Formula & System & Theory & Remark & Shortest O-La bond distance [angstrom] & O-La bond length (max) [angstrom] & r(O_surf–Al_ads) [angstrom] \\
\hline
hydroxylated hexagonal La2O3(0001), with 10.0 OH per nm² & surface O atom (bonded to 3 La, and to Al of the adsorbate; 0.7 Å below the adsorbate-free surface's top heavy atom) beside the adsorbed product of the step O-H* + AlMe2Cl → O-AlMeCl* + CH4, coverage 0.83 per nm² & r²SCAN+rVV10 & one of several forms of this termination; the surface is metastable, as it has a lower form; the product may have lower forms & 2.45 & 2.67 & 1.75 \\